Computed values

Task: estimate the r2SCAN+rVV10 result for C6H5AsN2S2 (P-1).
Answer: stiffness matrix element C44 3.7 GPa, stiffness matrix element C55 5.6 GPa, stiffness matrix element C66 10.2 GPa, stiffness matrix element C14 -0.7 GPa, stiffness matrix element C15 -1.3 GPa and stiffness matrix element C16 1.3 GPa

Q: What does r2SCAN meta-GGA give for Na5OsO6 (C2/m)?
A: The stiffness matrix element C11 is 127 GPa, the stiffness matrix element C12 is 39.9 GPa, the stiffness matrix element C13 is 30.8 GPa, the stiffness matrix element C22 is 134 GPa, the stiffness matrix element C23 is 28.7 GPa and the stiffness matrix element C33 is 136 GPa.

Q: What does r2SCAN meta-GGA give for MnIr5Ga4 (P4/mmm, #123)?
A: The stiffness matrix element C11 is 358 GPa, the stiffness matrix element C12 is 186 GPa, the stiffness matrix element C13 is 177 GPa, the stiffness matrix element C33 is 358 GPa, the stiffness matrix element C44 is 89.9 GPa and the stiffness matrix element C66 is 101 GPa.

Q: What does r2SCAN meta-GGA give for Hf4CN3 (R-3m, #166)?
A: The stiffness matrix element C11 is 504 GPa, the stiffness matrix element C12 is 150 GPa, the stiffness matrix element C13 is 163 GPa, the stiffness matrix element C33 is 480 GPa, the stiffness matrix element C44 is 200 GPa and the stiffness matrix element C14 is -31.6 GPa.

Q: What does r2SCAN meta-GGA give for InNb3S6 (P6_3/mcm, #193)?
A: The stiffness matrix element C11 is 178 GPa, the stiffness matrix element C12 is 47.0 GPa, the stiffness matrix element C13 is 20.6 GPa, the stiffness matrix element C33 is 27.7 GPa and the stiffness matrix element C44 is 26.4 GPa.

Q: What does r2SCAN meta-GGA give for Sr3Au4In4 (Immm, #71)?
A: The stiffness matrix element C11 is 94.8 GPa, the stiffness matrix element C12 is 55.0 GPa, the stiffness matrix element C13 is 35.9 GPa, the stiffness matrix element C22 is 81.7 GPa, the stiffness matrix element C23 is 41.1 GPa and the stiffness matrix element C33 is 102 GPa.

Task: estimate the r2SCAN+rVV10 result for Sc2ZrTe4 (C2/m).
Answer: stiffness matrix element C11 125 GPa, stiffness matrix element C12 41.2 GPa, stiffness matrix element C13 21.0 GPa, stiffness matrix element C22 89.1 GPa, stiffness matrix element C23 28.8 GPa and stiffness matrix element C33 104 GPa

Q: What does r2SCAN+rVV10 give for La5Y3Sb8 (R-3m)?
A: The stiffness matrix element C11 is 104 GPa, the stiffness matrix element C12 is 30.7 GPa, the stiffness matrix element C13 is 44.4 GPa, the stiffness matrix element C33 is 90.7 GPa, the stiffness matrix element C44 is 50.5 GPa and the stiffness matrix element C14 is -19.4 GPa.

Q: What does r2SCAN meta-GGA give for TiVB4 (Immm, #71)?
A: The stiffness matrix element C11 is 698 GPa, the stiffness matrix element C12 is 91.9 GPa, the stiffness matrix element C13 is 115 GPa, the stiffness matrix element C22 is 697 GPa, the stiffness matrix element C23 is 118 GPa and the stiffness matrix element C33 is 479 GPa.

Task: estimate the r2SCAN+rVV10 result for NaCl-type CeP.
Answer: stiffness matrix element C11 180 GPa, stiffness matrix element C12 8.5 GPa and stiffness matrix element C44 37.8 GPa

Task: estimate the r2SCAN+U result for K4CoMo4O15 (P-1).
Answer: stiffness matrix element C45 1.3 GPa, stiffness matrix element C46 -1.6 GPa and stiffness matrix element C56 -0.1 GPa

Q: What does r2SCAN meta-GGA give for RhPt3Bi4 (P2/m, #10)?
A: The stiffness matrix element C44 is 26.4 GPa, the stiffness matrix element C55 is 34.8 GPa, the stiffness matrix element C66 is 36.0 GPa, the stiffness matrix element C15 is 0.0 GPa, the stiffness matrix element C25 is 0.2 GPa and the stiffness matrix element C35 is 0.4 GPa.

Task: estimate the r2SCAN+U result for GeVO4 (I4_1md, #109).
Answer: stiffness matrix element C11 519 GPa, stiffness matrix element C12 32.3 GPa, stiffness matrix element C13 187 GPa, stiffness matrix element C33 503 GPa, stiffness matrix element C44 156 GPa and stiffness matrix element C66 73.1 GPa

Q: What does r2SCAN meta-GGA give for NdCr2B6 (Immm, #71)?
A: The stiffness matrix element C44 is 212 GPa, the stiffness matrix element C55 is 205 GPa and the stiffness matrix element C66 is 206 GPa.

Q: What does r2SCAN meta-GGA give for SnGeF6 (C2/m)?
A: The stiffness matrix element C11 is 27.5 GPa, the stiffness matrix element C12 is 45.4 GPa, the stiffness matrix element C13 is 28.0 GPa, the stiffness matrix element C22 is 107 GPa, the stiffness matrix element C23 is 51.2 GPa and the stiffness matrix element C33 is 84.6 GPa.

Q: What does r2SCAN meta-GGA give for ZrTi4N6 (Cmcm, #63)?
A: The stiffness matrix element C44 is 140 GPa, the stiffness matrix element C55 is 157 GPa and the stiffness matrix element C66 is 203 GPa.